When SrAg2SnSeS3 (space group P1) is calculated with r2SCAN+rVV10 and r2SCAN, the largest longitudinal component of the piezoelectric stress tensor in any direction is 0.29 C/m², the longitudinal d_max is 9.1 pC/N, the maximum shear piezoelectric charge constant is 18.6 pC/N, the hydrostatic piezoelectric strain coefficient (magnitude) is 3.2 pC/N, the maximum g33 over all directions is 64.4 mV m/N and the square of the maximum thickness-mode electromechanical coupling factor is 0.8 %.
We ran r2SCAN+rVV10 and r2SCAN on MoTe2 (molybdenum telluride) (space group P-6m2) and found that its largest longitudinal component of the piezoelectric stress tensor in any direction is 0.30 C/m², its longitudinal d_max is 3.3 pC/N, its maximum shear piezoelectric charge constant is 6.6 pC/N, its hydrostatic piezoelectric strain coefficient (magnitude) is 0.0 pC/N, its maximum g33 over all directions is 18.2 mV m/N and its square of the maximum thickness-mode electromechanical coupling factor is 0.4 %.
We ran DFT-r2SCAN on HfTi2Pd4Sb4 (hafnium titanium palladium antimonide) (space group I-42m) and found that its largest longitudinal component of the piezoelectric stress tensor in any direction is 0.09 C/m², its longitudinal d_max is 0.9 pC/N, its maximum shear piezoelectric charge constant is 1.8 pC/N, its hydrostatic piezoelectric strain coefficient (magnitude) is 0.0 pC/N, its maximum g33 over all directions is 4.3 mV m/N and its square of the maximum thickness-mode electromechanical coupling factor is 0.0 %.
When sulvanite-type Cu3TaSe4 (space group P-43m) is calculated with DFT-r2SCAN, the largest longitudinal component of the piezoelectric stress tensor in any direction is 0.13 C/m², the longitudinal d_max is 3.2 pC/N, the maximum shear piezoelectric charge constant is 5.5 pC/N, the hydrostatic piezoelectric strain coefficient (magnitude) is 0.0 pC/N, the maximum g33 over all directions is 52.1 mV m/N and the square of the maximum thickness-mode electromechanical coupling factor is 0.4 %.
When Zn2SiSe4 (space group I-42m) is calculated with DFT-r2SCAN, the largest longitudinal component of the piezoelectric stress tensor in any direction is 0.08 C/m², the longitudinal d_max is 1.3 pC/N, the maximum shear piezoelectric charge constant is 3.9 pC/N, the hydrostatic piezoelectric strain coefficient (magnitude) is 0.0 pC/N, the maximum g33 over all directions is 15.9 mV m/N and the square of the maximum thickness-mode electromechanical coupling factor is 0.1 %.
When AgCd2GaSe2S2 (space group Cm) is calculated with r2SCAN+rVV10 and r2SCAN, the largest longitudinal component of the piezoelectric stress tensor in any direction is 0.33 C/m², the longitudinal d_max is 11.0 pC/N, the maximum shear piezoelectric charge constant is 20.7 pC/N, the hydrostatic piezoelectric strain coefficient (magnitude) is 3.0 pC/N, the maximum g33 over all directions is 109 mV m/N and the square of the maximum thickness-mode electromechanical coupling factor is 1.6 %.
When KBiP2Se6 (space group P21) is calculated with r2SCAN+rVV10 and r2SCAN, the largest longitudinal component of the piezoelectric stress tensor in any direction is 1.66 C/m², the longitudinal d_max is 68.8 pC/N, the maximum shear piezoelectric charge constant is 80.9 pC/N, the hydrostatic piezoelectric strain coefficient (magnitude) is 43.3 pC/N, the maximum g33 over all directions is 185 mV m/N and the square of the maximum thickness-mode electromechanical coupling factor is 25.6 %.
When Ga2TeSe2 (space group Cc) is calculated with r2SCAN+rVV10 and r2SCAN, the largest longitudinal component of the piezoelectric stress tensor in any direction is 0.29 C/m², the longitudinal d_max is 4.7 pC/N, the maximum shear piezoelectric charge constant is 8.4 pC/N, the hydrostatic piezoelectric strain coefficient (magnitude) is 3.7 pC/N, the maximum g33 over all directions is 50.2 mV m/N and the square of the maximum thickness-mode electromechanical coupling factor is 1.0 %.
When BaSnS2 (barium tin sulfide) (space group Pm) is calculated with r2SCAN+rVV10 and r2SCAN, the largest longitudinal component of the piezoelectric stress tensor in any direction is 0.42 C/m², the longitudinal d_max is 10.5 pC/N, the maximum shear piezoelectric charge constant is 22.5 pC/N, the hydrostatic piezoelectric strain coefficient (magnitude) is 5.1 pC/N, the maximum g33 over all directions is 92.1 mV m/N and the square of the maximum thickness-mode electromechanical coupling factor is 2.3 %.
When Cu4SnP10 (copper tin phosphide) (space group R3m) is calculated with DFT-r2SCAN, the largest longitudinal component of the piezoelectric stress tensor in any direction is 0.28 C/m², the longitudinal d_max is 1.7 pC/N, the maximum shear piezoelectric charge constant is 2.1 pC/N, the hydrostatic piezoelectric strain coefficient (magnitude) is 3.9 pC/N, the maximum g33 over all directions is 11.8 mV m/N and the square of the maximum thickness-mode electromechanical coupling factor is 0.3 %.
We ran DFT-r2SCAN on Ge3P4 (space group P-43m) and found that its largest longitudinal component of the piezoelectric stress tensor in any direction is 0.31 C/m², its longitudinal d_max is 2.7 pC/N, its maximum shear piezoelectric charge constant is 4.6 pC/N, its hydrostatic piezoelectric strain coefficient (magnitude) is 0.0 pC/N, its maximum g33 over all directions is 19.0 mV m/N and its square of the maximum thickness-mode electromechanical coupling factor is 0.5 %.
When B2O3-II is calculated with DFT-r2SCAN, the largest longitudinal component of the piezoelectric stress tensor in any direction is 0.75 C/m², the longitudinal d_max is 2.1 pC/N, the maximum shear piezoelectric charge constant is 4.3 pC/N, the hydrostatic piezoelectric strain coefficient (magnitude) is 0.4 pC/N, the maximum g33 over all directions is 36.1 mV m/N and the square of the maximum thickness-mode electromechanical coupling factor is 2.5 %.
We ran r2SCAN+rVV10 and r2SCAN on CdZn4Te4Se (space group Imm2) and found that its largest longitudinal component of the piezoelectric stress tensor in any direction is 0.01 C/m², its longitudinal d_max is 0.2 pC/N, its maximum shear piezoelectric charge constant is 0.4 pC/N, its hydrostatic piezoelectric strain coefficient (magnitude) is 0.1 pC/N, its maximum g33 over all directions is 1.9 mV m/N and its square of the maximum thickness-mode electromechanical coupling factor is 0.0 %.
When Ba2YInS5 (barium yttrium indium sulfide) (space group Cmc21) is calculated with r2SCAN+rVV10 and r2SCAN, the largest longitudinal component of the piezoelectric stress tensor in any direction is 0.28 C/m², the longitudinal d_max is 5.2 pC/N, the maximum shear piezoelectric charge constant is 7.8 pC/N, the hydrostatic piezoelectric strain coefficient (magnitude) is 4.2 pC/N, the maximum g33 over all directions is 45.1 mV m/N and the square of the maximum thickness-mode electromechanical coupling factor is 0.9 %.
When Sr3Co2NbO9 (strontium cobalt niobium oxide) (space group C2) is calculated with r2SCAN+U and HSE06, the largest longitudinal component of the piezoelectric stress tensor in any direction is 2.73 C/m², the longitudinal d_max is 32.1 pC/N, the maximum shear piezoelectric charge constant is 144 pC/N, the hydrostatic piezoelectric strain coefficient (magnitude) is 2.0 pC/N, the maximum g33 over all directions is 47.5 mV m/N and the square of the maximum thickness-mode electromechanical coupling factor is 5.1 %.
We ran r2SCAN and HSE06 on EuAl3(BO3)4 (space group C2) and found that its largest longitudinal component of the piezoelectric stress tensor in any direction is 1.50 C/m², its longitudinal d_max is 11.8 pC/N, its maximum shear piezoelectric charge constant is 41.6 pC/N, its hydrostatic piezoelectric strain coefficient (magnitude) is 0.0 pC/N, its maximum g33 over all directions is 95.5 mV m/N and its square of the maximum thickness-mode electromechanical coupling factor is 5.1 %.
When BaSrPdO3 (barium strontium palladium oxide) (space group Imm2) is calculated with DFT-r2SCAN, the largest longitudinal component of the piezoelectric stress tensor in any direction is 0.27 C/m², the longitudinal d_max is 3.1 pC/N, the maximum shear piezoelectric charge constant is 9.1 pC/N, the hydrostatic piezoelectric strain coefficient (magnitude) is 1.1 pC/N, the maximum g33 over all directions is 18.9 mV m/N and the square of the maximum thickness-mode electromechanical coupling factor is 0.3 %.
We ran r2SCAN+rVV10 and r2SCAN on Se2S (space group P21) and found that its largest longitudinal component of the piezoelectric stress tensor in any direction is 0.17 C/m², its longitudinal d_max is 10.9 pC/N, its maximum shear piezoelectric charge constant is 20.5 pC/N, its hydrostatic piezoelectric strain coefficient (magnitude) is 5.7 pC/N, its maximum g33 over all directions is 154 mV m/N and its square of the maximum thickness-mode electromechanical coupling factor is 2.0 %.
When ZnIn4P4S (space group R3m) is calculated with r2SCAN+rVV10 and r2SCAN, the largest longitudinal component of the piezoelectric stress tensor in any direction is 0.09 C/m², the longitudinal d_max is 0.8 pC/N, the maximum shear piezoelectric charge constant is 0.9 pC/N, the hydrostatic piezoelectric strain coefficient (magnitude) is 0.6 pC/N, the maximum g33 over all directions is 7.4 mV m/N and the square of the maximum thickness-mode electromechanical coupling factor is 0.1 %.
We ran DFT-r2SCAN on MgHfWO6 (magnesium hafnium tungsten oxide) (space group P42nm) and found that its largest longitudinal component of the piezoelectric stress tensor in any direction is 0.15 C/m², its longitudinal d_max is 0.7 pC/N, its maximum shear piezoelectric charge constant is 1.5 pC/N, its hydrostatic piezoelectric strain coefficient (magnitude) is 0.4 pC/N, its maximum g33 over all directions is 2.6 mV m/N and its square of the maximum thickness-mode electromechanical coupling factor is 0.0 %.
When ordered CdSe0.8S0.2 (space group P3m1) is calculated with r2SCAN+rVV10 and r2SCAN, the largest longitudinal component of the piezoelectric stress tensor in any direction is 0.37 C/m², the longitudinal d_max is 8.7 pC/N, the maximum shear piezoelectric charge constant is 13.5 pC/N, the hydrostatic piezoelectric strain coefficient (magnitude) is 0.3 pC/N, the maximum g33 over all directions is 94.5 mV m/N and the square of the maximum thickness-mode electromechanical coupling factor is 1.8 %.
We ran DFT-r2SCAN on KBa2P5O15 (space group Pc) and found that its largest longitudinal component of the piezoelectric stress tensor in any direction is 0.32 C/m², its hydrostatic piezoelectric strain coefficient (magnitude) is 2.9 pC/N and its thin-film piezo coefficient e31f (max.) is 0.36 C/m².
We ran DFT-r2SCAN on Ba3(BO3)(PO4) (space group P63mc) and found that its largest longitudinal component of the piezoelectric stress tensor in any direction is 0.43 C/m², its longitudinal d_max is 2.8 pC/N, its maximum shear piezoelectric charge constant is 1.5 pC/N, its hydrostatic piezoelectric strain coefficient (magnitude) is 4.5 pC/N, its maximum g33 over all directions is 32.1 mV m/N and its square of the maximum thickness-mode electromechanical coupling factor is 1.6 %.
We ran DFT-r2SCAN on TiAuIn (space group F-43m) and found that its largest longitudinal component of the piezoelectric stress tensor in any direction is 0.13 C/m², its longitudinal d_max is 1.1 pC/N, its maximum shear piezoelectric charge constant is 2.0 pC/N, its hydrostatic piezoelectric strain coefficient (magnitude) is 0.0 pC/N, its maximum g33 over all directions is 4.4 mV m/N and its square of the maximum thickness-mode electromechanical coupling factor is 0.0 %.
We ran r2SCAN+U and PBEsol+U on Sr3Cr2TiO9 (strontium chromium titanium oxide) (space group C2) and found that its largest longitudinal component of the piezoelectric stress tensor in any direction is 0.27 C/m², its longitudinal d_max is 1.1 pC/N, its maximum shear piezoelectric charge constant is 2.4 pC/N, its hydrostatic piezoelectric strain coefficient (magnitude) is 0.3 pC/N, its maximum g33 over all directions is 1.8 mV m/N and its square of the maximum thickness-mode electromechanical coupling factor is 0.0 %.
When CuAuAl2O4 (space group P-6m2) is calculated with DFT-r2SCAN, the largest longitudinal component of the piezoelectric stress tensor in any direction is 0.05 C/m², the longitudinal d_max is 0.2 pC/N, the maximum shear piezoelectric charge constant is 0.5 pC/N, the hydrostatic piezoelectric strain coefficient (magnitude) is 0.0 pC/N, the maximum g33 over all directions is 2.2 mV m/N and the square of the maximum thickness-mode electromechanical coupling factor is 0.0 %.
We ran DFT-r2SCAN on Bi6HfO8(PO4)2 (space group C2) and found that its largest longitudinal component of the piezoelectric stress tensor in any direction is 1.95 C/m², its hydrostatic piezoelectric strain coefficient (magnitude) is 19.1 pC/N, its square of the maximum thickness-mode electromechanical coupling factor is 8.1 %, its largest thickness-shear coupling k² is 10.6 %, its thin-film piezo coefficient e31f (max.) is 1.07 C/m² and its maximum thin-film energy harvesting figure of merit is 3.0 GPa.
When SrGa2Te4 (strontium gallium telluride) (space group I422) is calculated with r2SCAN+rVV10 and r2SCAN, the largest longitudinal component of the piezoelectric stress tensor in any direction is 0.00 C/m², the longitudinal d_max is 0.0 pC/N, the maximum shear piezoelectric charge constant is 4.4 pC/N, the hydrostatic piezoelectric strain coefficient (magnitude) is 0.0 pC/N, the maximum g33 over all directions is 0.0 mV m/N and the square of the maximum thickness-mode electromechanical coupling factor is 0.0 %.
When MgCdSe2 (space group P3m1) is calculated with r2SCAN+rVV10 and r2SCAN, the largest longitudinal component of the piezoelectric stress tensor in any direction is 0.38 C/m², the longitudinal d_max is 8.9 pC/N, the maximum shear piezoelectric charge constant is 13.2 pC/N, the hydrostatic piezoelectric strain coefficient (magnitude) is 0.1 pC/N, the maximum g33 over all directions is 115 mV m/N and the square of the maximum thickness-mode electromechanical coupling factor is 2.4 %.
When La3AlCrS7 (lanthanum aluminum chromium sulfide) (space group P21) is calculated with r2SCAN and PBEsol+U, the largest longitudinal component of the piezoelectric stress tensor in any direction is 1.04 C/m², the longitudinal d_max is 29.6 pC/N, the maximum shear piezoelectric charge constant is 33.3 pC/N, the hydrostatic piezoelectric strain coefficient (magnitude) is 5.0 pC/N, the maximum g33 over all directions is 114 mV m/N and the square of the maximum thickness-mode electromechanical coupling factor is 6.2 %.
When MgAl2Se4 (magnesium aluminum selenide) (space group I-42m) is calculated with r2SCAN+rVV10 and r2SCAN, the largest longitudinal component of the piezoelectric stress tensor in any direction is 0.20 C/m², the longitudinal d_max is 3.4 pC/N, the maximum shear piezoelectric charge constant is 6.9 pC/N, the hydrostatic piezoelectric strain coefficient (magnitude) is 0.0 pC/N, the maximum g33 over all directions is 51.0 mV m/N and the square of the maximum thickness-mode electromechanical coupling factor is 0.7 %.
We ran DFT-r2SCAN on CsCN7 (space group P212121) and found that its largest longitudinal component of the piezoelectric stress tensor in any direction is 0.03 C/m², its hydrostatic piezoelectric strain coefficient (magnitude) is 0.0 pC/N, its square of the maximum thickness-mode electromechanical coupling factor is 0.1 %, its thin-film piezo coefficient e31f (max.) is 0.07 C/m² and its maximum thin-film energy harvesting figure of merit is 0.12 GPa.